Computed values

| crystal | symmetry | system | functional | remark | result |
|---|---|---|---|---|---|
| Ru(PhEt)(chd) adsorbed on Ru(10-15) precovered with 5.9 CO per nm² | - | 1.69 nm² cell, PhEt: ethylbenzene, chd: 1,3-cyclohexadiene | r²SCAN+rVV10//rev-vdW-DF2 | the same calculation in rev-vdW-DF2 missed its lab check on clean surfaces; a bond is so stretched that an adsorbate may be little more than its pieces; an adsorbate's ring lies on the surface, and has nearly left its metal; an adsorbed state may be short-lived | adsorption energy difference from the bare surface (positive if weaker) 0.77 eV |
| WC | P-6m2 | Be on C's site | PBEsol on r²SCAN geometries | not checked against measurements | dissolution energy of Be with bulk Be and diamond as reference states 3.67 eV |